Computed values

Task: estimate the DFT-r2SCAN result for a vacancy on O's site in ZnInGaO4 (space group R3m) (ordered model, (1 Ga + 3 Zn)-coordinated O site, charge +2) (remark: a lower structure may have been missed; this charge state may not be the stable one).
Answer: distance of the nearest gallium neighbor from the vacancy center 2.27 Å, distance from the vacancy site to its 3 nearest Zn neighbors 2.41 Å and distance from the vacancy site to its 3 nearest O neighbors 2.49 Å

Q: What does r2SCAN+rVV10 give for H2S adsorbed on low-cristobalite SiO2(101) with a surface Cl density of 4.9 nm⁻² (molecularly adsorbed at 0.61 per nm²) (remark: not checked against measurements)?
A: The adsorption energy E_ads (negative = exothermic) is -0.22 eV.